copper germanide (Cu$_7$Ge) [Fm$\bar{3}$m], under +1.5% shear between [110] and [001] by HISS+SOC → calculated energy gap 0.00 eV
magnesium tin oxide (MgSnO$_3$) [P2$_1$/m], -2.4% [010] uniaxial strain by PET-OMat-S (machine-learned potential) → strain energy per atom 4.920 meV per atom, uniaxial stress σ (positive in tension) -4.882 GPa
double perovskite Sr2AlTaO6 [Fm-3m], at 10 GPa by DFT-PBEsol → volume 11.2 A^3/atom
GaB3As3Sb [Cm] by PET-OMat-S (machine-learned potential) → softest optical mode frequency at q = 0 (negative if unstable) 69.51 1/cm
B$_3$AlP$_3$Sb [Cm] by DFT (LDA) → volume 14.8 A^3/atom
Bi$_3$O$_4$I [P4/mmm] by DFT-HSE06 → calculated direct gap E$_g$,dir 2.623 eV
ordered Sc$_{0.4}$In$_{0.2}$Al$_{0.4}$N [R3m] by PET-OMAD-S (machine-learned potential) → softest optical mode frequency at q = 0 (negative if unstable) 101.6 1/cm, average lattice thermal conductivity at room temperature 9.150 W m-1 K-1, phonon thermal conductivity κ$_{ph}$ in the plane normal to c at room temperature 10.05 W m-1 K-1, phonon thermal conductivity along the c-axis at room temperature 7.351 W m-1 K-1, mean κ$_{lat}$ of the monoisotopic crystal at room temperature 9.154 W m-1 K-1
NbWVC3 [Cm] by PET-OMAD-S (machine-learned potential) → softest optical mode frequency at q = 0 (negative if unstable) 188.7 1/cm
Pb$_2$GeSSe$_5$ [P3m1] by r2SCAN+rVV10 (remark: without LO-TO splitting) → highest optical phonon frequency at Γ 230 1/cm
scandium vanadium nitride (ScVN$_2$) [R$\bar{3}$m], at the lattice parameters of ScTiN$_2$ by LAK → DOS within ~0.2 eV of E$_F$ 0.494 states/eV per atom, average Fermi velocity 3.251 10⁵ m/s
B1 InSe, +0.75% (001) biaxial strain by DFT-HSE06 → DOS within ~0.2 eV of E$_F$ 0.439 states/eV per atom, average Fermi velocity 9.172 10⁵ m/s, strain energy per atom 0.484 meV per atom, average of the two in-plane principal stresses (tension taken as positive) 0.408 GPa
intermetallic SrAl [Pm$\bar{3}$m] by r2SCAN+D3(BJ)+SOC (remark: doubtful) → DOS within ~0.2 eV of E$_F$ 0.564 states/eV per atom, average Fermi velocity 7.283 10⁵ m/s
YNaSSe [Cmm2], at the lattice parameters of YAgSSe by DFT-r2SCAN → softest optical mode frequency at q = 0 (negative if unstable) -62.65 1/cm
intermetallic TaVNbRu [P4mm] by DFT-PBEsol → volume 15.4 A^3/atom
Ti$_2$Si$_3$C$_5$ [R3m] by DFT-PBEsol → direction-averaged hole mass m$_h$ (harmonic mean) 0.759 m_e, shear modulus (VRH average) 86.48 GPa, VRH Young's modulus 226.4 GPa, stiffness matrix element C11 372.0 GPa, stiffness matrix element C12 111.8 GPa
intermetallic Zr$_6$CuIn [Pm$\bar{3}$] by PET-MAD-S 1.6 (machine-learned potential) → softest optical mode frequency at q = 0 (negative if unstable) 91.70 1/cm